First-principles data

Calculations on Na₂BaAu₄ (I4/mmm, no. 139) with HSE06 hybrid DFT yield a calculated VBM–CBM gap of 0.00 eV.
With r2SCAN+U, we obtain for Ag₂CuPuO₆ (C2/m, no. 12) a Cu-site μ_spin magnitude (incl. SOC) of 0.32 μB, a Pu-site μ_spin magnitude (incl. SOC) of 1.19 μB and a total spin magnetic moment with spin-orbit coupling of 0.98 μB per formula unit.
With r2SCAN+rVV10, we obtain for Tl₂TcOF₅ (Fmm2, no. 42) a μ_0M_s of 0.15 T and an electron spin polarisation at ε_F of 100 %.
Calculations on HfCo₃P₂ (C2/m, no. 12) with r2SCAN meta-GGA yield a free-carrier plasma frequency of 1.61 eV, a root mean square (RMS) electron velocity on the Fermi surface of 1.90 ×10⁵ m/s, a bulk resistivity × electron mean free path of 39.7 ×10⁻¹⁶ Ω m², a smallest principal plasma frequency of 1.07 eV, a plasma frequency along the direction where it is highest of 2.01 eV and a ρ × λ (best axis) of 27.3 ×10⁻¹⁶ Ω m².
Calculations on AgGeBO₄ (I4̄, no. 82) with r2SCAN meta-GGA yield a conduction-band effective mass parallel to the ab plane of 0.41 m0 and an electron effective mass along the c axis of 0.43 m0.
Calculations on Ba₂InGaO₅ (Cmc2₁, no. 36) with r2SCAN meta-GGA yield a Ga quadrupolar coupling magnitude of 24.1 MHz and a highest-frequency Ga NQR line of 13.8 MHz.
With r2SCAN+rVV10, we obtain for C₆H₆LiNO₄ (P2₁/c, no. 14) an electron band mass of 3.80 m0.
With r2SCAN meta-GGA, we obtain for Y₂Pd₄Ga₃ (Cmce, no. 64) a ⟨q_Bader⟩(Y) of 1.74 e, a ⟨q_Bader⟩(Pd) of -0.97 e and a ⟨q_Bader⟩(Ga) of 0.13 e.
With r2SCAN meta-GGA, we obtain for Na₂Ca(SO₄)₂ (C2/c, no. 15) a mean Na Bader volume of 8.7 Å^3, a mean Ca Bader volume of 11.8 Å^3, a mean S Bader volume of 3.4 Å^3 and a mean O Bader volume of 16.0 Å^3.
With r2SCAN meta-GGA, we obtain for Sr2CuUO6 (C2/m) a splitting between the top valence band and the next same-spin band of 0.16 eV.
Calculations on InPu2Br6 (P-31m) with HSE06 hybrid DFT yield a calculated VBM–CBM gap of 0.63 eV.
With r2SCAN+U+rVV10, we obtain for MnBC₅O₅Cl₂ (Fdd2, no. 43) an electron density-of-states effective mass of 2.8 m0, a N_c at 300 K of 1.2e+20 per cm³, a spacing of the two lowest CBs of 0.00 eV, a hole DOS effective mass of 24 m0, an effective density of states at the valence band edge at 300 K of 2.9e+21 per cm³ and a valence-band separation E_v1 − E_v2 of 0.00 eV.